Simulation summary

rhombohedral B₄PAs₂Sb (R3m, no. 160), neutral antisite Sb on the P sublattice, 32-atom cell / DFT-PBEsol / calculated largest Eg near the Fermi energy: 0.511 eV / calculated energy gap between occupied and unoccupied states: 0.511 eV
tetragonal Ta₈SeS₃ (I4mm, no. 107) / rev-vdW-DF2 / mean atomic volume: 18 Å³/atom
tetragonal CuGeP₂(110) surface (I-42d, no. 122), 3.7 Å film / r²SCAN+D3(BJ) / WF: 5.5 eV
Na₃CrO₄, (100) film, about 10 Å thick (on the ordered crystal's own axes) / MS-B86bl / magnetization M: 0.1 μB per atom
Ca2SnO4 (Pbam), Zr substituting for Ca, 1 in 8 / TM (remark: doubtful: it includes the strain energy of another functional's geometry) / energy of substitution: 1.1 eV
trigonal MgLaAu₂Zn₂(10-10) surface (P-3m1, no. 164), 7.8 Å film / MACE-MPA-0 (machine-learned potential) / surface energy per unit area: 0.9 J m⁻²
HfZrSe4 (Pc) / WC / mean atomic volume: 22 Å³/atom
monoclinic Ca₂IrGaO₆ (C2/m, no. 12), Al incorporated on the Ga sublattice, 1 in 4 / DFT-PBEsol / energy of substitution: -3.1 eV